First-principles data

Within r²SCAN, kagome Fe3Sn2 (space group #166) is found to have an energy of formation of 0.07 eV/atom. the VP(10-10)/In2Si2O7(110) interface was studied in r2SCAN+rVV10 (remark: this method failed a lab check: work of separation), where its work of separation equals 1.05 J/m². the a-SiO2/a-HfO2 interface with In–Nb oxide interlayer (cation ratio 75:25) was studied in r²SCAN (remark: a learned potential made the glass), where its added thickness equals 2.61 Å and its energy per cation from its crystalline oxide equals 0.236 eV. Within r2SCAN+rVV10, the Cr(110)/Sb2Te2Se(0001) interface, coincidence cell 2 (remark: this method failed a lab check: work of separation) is found to have a work of separation of 1.57 J/m². Within r2SCAN+rVV10 with HSE06 band edges, I4mm Pb2ZrTiO6(110) [perovskite (100)] on Fm-3m MgS(100) is found to have a valence offset (film less substrate) of -0.774 eV. Within r2SCAN+rVV10, the PdSe(001)/GaP(100) interface is found to have a work of separation of 1.29 J/m², a shortest distance across of 2.29 Å and an interface dipole of 0.409 eV. Within r2SCAN+rVV10, the TiAl3(001)/Gd3NbO7(010) interface (remark: this method failed a lab check: work of separation) is found to have a work of separation of 1.24 J/m². Pnma LaScO3(100) on P-43m Cu3NbS4(110) was studied in r2SCAN+rVV10 with HSE06 band edges, where its valence offset (film less substrate) equals -1.56 eV and its conduction offset (film less substrate) equals 1.70 eV.